Simulation summary

Crystal & Functional & V/N [Å³/atom] \\
\hline
anti-Th3P4-type Gd$_4$Sb$_3$ & r²SCAN+rVV10 & 28 \\